Simulation summary

Within DFT-r2SCAN, LaGdIr6B4 in P6/mmm is found to have a bulk elastic modulus of 249 GPa.
the thorium titanium oxide ThTiO₄ in I4₁/a was studied in DFT-HSE06, where its formation enthalpy equals -3.6 eV per atom.
Within DFT-r2SCAN, CaCu5-type EuCu₅ is found to have a volume per atom of 15 Å^3/atom.
TiSb2S5 in C2/m was studied in vdW-DF-cx, where its formation enthalpy equals -0.6 eV per atom.